Compound, Space group, Case, Functional, IP [eV]
Na4AuBi(112) slab, I41/amd, -, r²SCAN, 3.20
MgBeS2(110) slab, Pna21, -, r²SCAN, 6.97
Cs2GaSb2, Pnma, (210) surface, r2SCAN+rVV10, 3.28
CdZnAsP(100) slab, P212121, -, r²SCAN, 5.17